Computed values

(101) surface of α-cristobalite SiO2 with a single-silanol density of 4.9 nm⁻², etch step (*O)3Si(SH) + HF(g) + H2O(g) → (*O)3SiF + H2O(g) + H2S(g) (HF replacing SH, with H2O as the proton's relay), 1.63 nm² cell; transition-state theory on HSE06-D3(BJ)//r2SCAN+rVV10 with a CCSD(T) cluster correction (remark: r2SCAN+rVV10 missed its lab check on barriers); log10 of the rate constant of crossing the barrier in s⁻¹ (from the adsorbed state, 25 °C): -12.7; log10 of the rate constant of crossing the barrier in s⁻¹ (from the adsorbed state, 250 °C): -2.2; log10 of the rate constant of crossing the barrier in s⁻¹ (from the adsorbed state, 600 °C): 3.3